Computed values

In₂Ga₃P₃Te₂Se (Pmm2) by DFT-LDA => ΔE_mix vs. Pmm2 In₂Ga₃P₃Se₃ and Pmm2 In₂Ga₃P₃Te₃ 7.280 meV atom⁻¹